Simulation summary

Formula, Symmetry, System, Functional, Remark, Result
In₂Al₆AsSb₇, P3m1, "point defect Sn_Sb (site 6 of 7), 1 out of 28", HSE06, doubtful, net spin magnetic moment per cell 0.000 μB; largest atomic spin magnetic moment 0.000 μB
Y4N2Br3Cl3, Cm, -, SevenNet-l3i5+D3(BJ) (machine-learned potential), -, S-wave velocity of the polycrystalline material 1.994 km s⁻¹; θD from the mean sound velocity 228.6 K
A15 Mo3Ge, Pm-3n, "Ta substituting for Ge, 1 in 8", HSE06, -, energy of substitution 1.10 eV
Ga₂Te₂BrI, Cm, "neutral point defect Heᵢ, supercell size: 36 atoms, reference: pure elements", rVV10, -, formation energy E_f 0.21 eV
HfCrP (101̄0), P6̄2m, t_film = 22.7 Å, PBEsol+DMFT, -, largest long-lived d-shell local moment in the paramagnetic state 2.358 μB; largest instantaneous d-shell magnetic moment 2.935 μB
MgZn2O3, Amm2, "Fe substituting for Zn (site 3 of 4), 1 in 8", MS0, -, net spin magnetic moment per cell 4.063 μB; largest atomic spin magnetic moment 3.616 μB
Cd2ZnSSe2, P3m1, "(11-20) surface, 10.3 Å film", optPBE-vdW, -, E_vac − E_CBM 4.50 eV
WRh₈, I4/mmm, -, HSE06, -, "near-Fermi-level density of states (DOS, window half-width ≈ 0.4 eV) 0.637 states/eV per atom"
In₉GaSnPb, Pmm2, -, LDA, doubtful: it includes the strain energy of another functional's geometry, energy relative to the composition-weighted average of In₉GaSn₂ and In₉GaPb₂ in their Pmmm forms -0.372 meV/atom
Cu₄Pd₂Co₈NiPt, I4/mmm, -, r2SCAN, -, volumetric mass density 10.35 g/cm³; average nearest-neighbor distance 2.473 Å; lattice parameter a 5.000 Å; c 15.30 Å; average distance d_avg from Ni to the 12 nearest atoms 2.531 Å; average distance d_avg from Pt to the 12 nearest atoms 2.566 Å
Pd2ZnIn, P4/mmm, "Si substituting for In, 1 in 8", r2SCAN+SOC, doubtful: it includes the strain energy of another functional's geometry, energy of substitution 0.59 eV
MnFe8Pt2Pd, Pm, "neutral Mn-on-Fe antisite (site 2 of 5), 24-atom cell", PBEsol, "not the ground state; doubtful: the cells may differ in a second way, such as a distortion that only some of them made, so their differences needn't come from the stated change", "near-Fermi-level density of states (DOS, window half-width ≈ 0.4 eV) 1.231 states/eV per atom; spin polarisation near the Fermi level -15.82 %; net spin magnetic moment per cell 50.11 μB"
InGaSe₃, C2/m, "point defect Sn_Ga, 1 out of 6", r2SCAN+D3(BJ), -, lattice parameter a 13.18 Å; b lattice parameter 3.870 Å; c 10.54 Å; average nearest-neighbor distance at the 4-coordinate dopant site 2.591 Å; volume change per atom 0.856 %
Sc3Pd4Ag, R-3m, "Co substituting for Pd (next to 3 Ag, 6 Pd and 5 Sc), 1 in 16", HSE06, -, energy of substitution 2.37 eV
Pd4Au5, Immm, "(010) surface, 8.5 Å film", HSE06, -, calculated band gap 0.00 eV
CaPtSi (010), P2₁/c, t_film = 8.6 Å, r2SCAN, -, E_vac − EF 3.50 eV
Fe₄PdNi₅ (110), Pmmm, t_film = 8.2 Å, HSE03, -, E_vac − EF 4.64 eV
NaBeSb, P63/mmc, "(11-20) surface, 4.1 Å film", r2SCAN, -, E_vac − E_CBM 2.56 eV
TaV₂N, C2/m, -, PBEsol+DMFT, -, largest long-lived d-shell local moment in the paramagnetic state 0.168 μB; largest instantaneous d-shell magnetic moment 1.807 μB; m*/m_band 1.247
Pd4Ag3AuZn2, Amm2, -, r2SCAN, -, formation energy -0.33 eV atom⁻¹
Sc₆GaN₇, I4/mmm, "point defect Mg_Sc (site 1 of 3), 16.7% Mg-doped", HSE06, -, calculated maximum gap around the Fermi energy 0.917 eV; calculated E_LUMO − E_HOMO 0.000 eV
CdZn₃Se₂Te₂ (112̄0), P3m1, t_film = 6.3 Å, HISS, -, ionization potential 6.36 eV
Ba₃NbFe₂O₉, P3̄m1, "point defect La_Ba (site 2 of 2), 16.7% La-doped", HSE06, "doubtful: the cells may be in different spin or electronic states, so their differences needn't come from the stated change", net spin magnetic moment per cell 17 μB
ThCd₂ (101̄1), P6/mmm, t_film = 8.0 Å, HSE06, -, "near-Fermi-level density of states (DOS, window half-width ≈ 0.2 eV) 0.640 states/eV per atom"